DFT results

When ordered AsGa$_{0.5}$Al$_{0.5}$N$_2$ (space group #156) is calculated with SevenNet-l3i5 (machine-learned potential) (remark: doubtful: it relaxed to a cell whose proportions differ from the given one's by over 8%), the formation energy is -0.12 eV/atom. When Ba$_2$ZrPbO$_6$ (space group #123) is calculated with WC (remark: doubtful: it includes the strain energy of another functional's geometry), the formation energy is -2.63 eV/atom. When Ba2RuSnO6 (space group P4/mmm) is calculated with PBEsol, the formation energy is -2.06 eV/atom. We ran PBE on Y$_3$GaN$_4$ (space group #215) and found that its formation energy is -1.10 eV/atom. When BiSbSe$_3$ (space group #8) is calculated with MACE-MPA-0 (machine-learned potential) (remark: doubtful: it includes the strain energy of another functional's geometry), the formation energy is -0.26 eV/atom. When BeCd$_3$S$_2$Se$_2$ (space group #156) is calculated with revPBE, the formation energy is -0.61 eV/atom. When ordered Mg$_2$Cd$_{0.5}$Hg$_{0.5}$As$_2$ (space group #6) is calculated with PW91 (remark: doubtful: it includes the strain energy of another functional's geometry), the formation energy is -0.40 eV/atom. When Zn4SSeTe2 (space group P3m1) is calculated with PET-OMAD-S (machine-learned potential), the formation energy is -0.52 eV/atom. When Fe$_3$Co$_2$Ni (space group #65) is calculated with revPBE (remark: doubtful: it includes the strain energy of another functional's geometry), the formation energy is -0.05 eV/atom. We ran LDA on SnMgO2 (space group P4mm) (remark: doubtful: it includes the strain energy of another functional's geometry) and found that its formation energy is -2.01 eV/atom. We ran SevenNet-l3i5+D3(BJ) (machine-learned potential) on B4N3P (space group P-6m2) (remark: doubtful: it relaxed to a cell whose proportions differ from the given one's by over 8%) and found that its formation energy is -0.34 eV/atom. When ZrGa$_2$ (space group #70) is calculated with PBEsol, the formation energy is -0.36 eV/atom. When SrCaTiSnO$_6$ (space group #25) is calculated with RPBE (remark: doubtful: it includes the strain energy of another functional's geometry), the formation energy is -2.39 eV/atom. We ran PET-OMat-S (machine-learned potential) on LiVS$_2$ (space group #12) and found that its formation energy is -1.10 eV/atom. When IrCo$_2$Ni (space group #156) is calculated with LDA (remark: doubtful: it includes the strain energy of another functional's geometry), the formation energy is 0.13 eV/atom. When ordered Ta$_{0.5}$Nb$_{0.5}$Co$_2$ (space group #216) (ferromagnetic) is calculated with PBEsol, the formation energy is -0.23 eV/atom. When Ga$_2$AlN$_2$Sb (space group #156) is calculated with PBEsol, the formation energy is -0.46 eV/atom. We ran PBEsol on Y$_2$NiCoO$_6$ (space group #187) (remark: not the ground state) and found that its formation energy is -2.20 eV/atom. When ordered Mg$_{0.5}$Zn$_{0.5}$O (space group #8) is calculated with PBEsol, the formation energy is -2.08 eV/atom. We ran SevenNet-l3i5 (machine-learned potential) on AlGe$_2$TaO$_6$ (space group #225) and found that its formation energy is -1.89 eV/atom. We ran PBE on CsCuO (space group #63) and found that its formation energy is -0.94 eV/atom. We ran rev-vdW-DF2 on ZnCdPbO3 (space group P4mm) and found that its formation energy is -1.04 eV/atom. We ran rev-vdW-DF2 on Ta2W2Se5Te3 (space group P3m1) and found that its formation energy is -0.46 eV/atom. We ran MACE-MPA-0 (machine-learned potential) on Mg$_5$ZnO$_6$ (space group #65) and found that its formation energy is -2.60 eV/atom. When LuYTa$_2$O$_8$ (space group #5) is calculated with LDA (remark: doubtful: it includes the strain energy of another functional's geometry), the formation energy is -3.65 eV/atom. When Li$_2$SrTaNbO$_7$ (space group #65) is calculated with revPBE (remark: doubtful: it includes the strain energy of another functional's geometry), the formation energy is -2.60 eV/atom. When ordered Cd$_{0.5}$Hg$_{0.5}$Te (space group #123) is calculated with MACE-MPA-0 (machine-learned potential), the formation energy is -0.18 eV/atom. When WHf$_3$Se$_2$Te$_6$ (space group #156) is calculated with vdW-DF2 (remark: doubtful: it includes the strain energy of another functional's geometry), the formation energy is -0.43 eV/atom. We ran PBE+D3 on GeSSe (space group P3m1) and found that its formation energy is -0.21 eV/atom. We ran LDA on In$_3$PAs$_2$ (space group #44) and found that its formation energy is -0.21 eV/atom. When tetragonal TlInSe$_2$ (space group #140) is calculated with SCAN (remark: doubtful: it includes the strain energy of another functional's geometry), the formation energy is -0.61 eV/atom. When tetragonal WO$_3$ (space group #129) is calculated with PBEsol (remark: doubtful: it includes the strain energy of another functional's geometry), the formation energy is -2.16 eV/atom. In experiments on WO3 (monoclinic, P21/c), the formation enthalpy is -842.7 kJ/mol, or -2.184 eV/atom (298 K).